Within r²SCAN, an O atom (bonded to 1 In, 1 Ga and 1 Zn; 2.89 Å from the defect) at interstitial H (charge -1; as H on metal; nearest metals In at 1.9 Å, In at 1.9 Å, Zn at 3.5 Å, Zn at 3.5 Å and In at 3.6 Å) in amorphous oxide with a metal composition of In:Ga:Zn = 4:2:3 (remark: such values missed their lab check; a learned potential made the glass; usually not the lowest form at this charge; includes a lasting rearrangement of the glass) is found to have a quadrupole coupling C_Q of ¹⁷O of 3.42 MHz and a field-gradient asymmetry η of 0.15.